Computed values

Crystal  Symmetry  System  Method  Remark  Result
Ta2AuAl  P4mm  (110) surface, 8.0 Å film  r2SCAN meta-GGA  -  calculated electronic band gap 0.0 eV
Mg2Pd5Ag4Au  #8  -  EAM (force field)  -  mean atomic volume 17 Å3/atom
MoPd12(001)  #204  7.3 Å thick film  TM  -  E_vac − E_F 5.0 eV
CdI2-type SiS2  #164  2D sheet, 3L  rMS-RPBEl  -  conduction band minimum below the vacuum level 4.6 eV
PtPd12Sn3  #123  Cu_{Pd} center (site 2 of 5), 1 in every 24 substituted  r2SCAN meta-GGA  -  lattice constant a 4.016 Å; c-axis lattice parameter 15.54 Å; average distance from the impurity site to the 12 nearest atoms 2.787 Å; ΔV_atom/V_atom -0.509 %
LiCeCu2P2(11-20)  #164  4.0 Å thick film  DFT (PBEsol)  -  E_vac − E_F 3.2 eV
Bi2SSe2(001)  #62  17.3 Å thick film  MS0  -  conduction band minimum below the vacuum level 4.2 eV
CaCdC2O6  #148  -  HSE06 hybrid DFT  -  calculated largest E_g near the Fermi energy 5.547 eV; calculated HOMO-LUMO gap 5.547 eV
TiAuAl(110)  #107  6.2 Å thick film  HSE06 hybrid DFT  -  E_vac − E_F 4.3 eV
Cs2AgPbCl6  #225  -  HSE06 hybrid DFT  -  electronic density of states near the Fermi level (within about 0.4 eV) 0.128 states/eV per atom
rock-salt TiC  #225  Pd_{Ti} center, 1 in every 16 substituted  optPBE-vdW  -  electronic density of states near the Fermi level (within about 0.4 eV) 0.171 states/eV per atom
La3Ru2Cu4  C2/m  -  HSE06 hybrid DFT  -  electronic density of states near the Fermi level (within about 0.2 eV) 0.441 states/eV per atom
Be12Nb  #139  neutral Be_{Nb} center, Nb-rich limit, 52-atom supercell  optB88-vdW  doubtful: it includes the strain energy of another functional's geometry  E_form 3.2 eV
MgNiIn(010)  #62  10.7 Å thick film  rev-vdW-DF2  -  E_vac − E_F 4.1 eV
Hf5Al2N3  #166  neutral V_{N} center (site 1 of 2), 40-site supercell  r2SCAN meta-GGA  -  mean radial displacement of the defect's first coordination shell (positive outward) 0.048 Å; displacement d_max of the most displaced host atom 0.048 Å
MgSc2Pd3  P4/mmm  -  DFT (PBEsol)  -  lowest Γ-point phonon frequency excluding acoustic modes (imaginary reported as negative) 84.31 cm⁻¹
TaVMn2Ir2Al2  #115  neutral Mn_{Ta} center, relative to the pure elements, supercell of 32 atoms  SCAN+rVV10  doubtful: it includes the strain energy of another functional's geometry  E_form 2.7 eV
Ba6Mg7  #166  neutral V_{Mg} center (6-fold site), 26-site supercell  DFT (PBEsol)  -  electronic density of states near the Fermi level (within about 0.4 eV) 1.115 states/eV per atom
CuIn4MnSe8  #160  neutral In_{i} center, 28-site supercell  DFT (PBEsol)  -  displacement d_max of the most displaced host atom 2.140 Å
Sc4Cu2GaAl  #166  neutral V_{Sc} center (14-fold site), relative to the pure elements, supercell of 32 atoms  optPBE-vdW  doubtful: it includes the strain energy of another functional's geometry  E_form 2.1 eV
SrIn2N2(11-20)  #194  5.2 Å thick film  BEEF-vdW  doubtful: it includes the strain energy of another functional's geometry  surface energy σ 1.1 J m⁻²
InGa4As2Sb3  #22  Zn_{Ga} center (site 2 of 2), 1 in every 12 substituted  TM  doubtful: it includes the strain energy of another functional's geometry  substitution energy 0.5 eV
ScHfRuCo  P4mm  (110) surface, 6.7 Å film  HSE06 hybrid DFT  -  electronic density of states near the Fermi level (within about 0.2 eV) 0.516 states/eV per atom; DOS spin polarization near E_F -9.21 %; maximum local spin moment 1.632 Bohr magnetons
Hf3Zr3Nb2N8  #12  neutral V_{N} center (site 3 of 4), 48-site supercell  r2SCAN meta-GGA  -  electronic density of states near the Fermi level (within about 0.4 eV) 0.329 states/eV per atom